DFT results

## In2AsSb (I-42d), (110) surface, 11.2 Å film
r2SCAN meta-GGA results
nearest-neighbor distance averaged over all atoms: 2.684 Å
distance between the top and bottom atomic planes of the slab: 9.575 Å
smallest interatomic separation: 2.607 Å